formula & space group & case & theory & energy of formation [eV] \\
\hline
NiAs2 & P-1 & neutral Li interstitial, 30-atom cell, Ni-rich & DFT-PBEsol & -0.34 \\
W3MoS8 & P-6m2 & neutral Mo vacancy, 48-atom cell, from the pure elements & PBE+D3(BJ) & 6.94 \\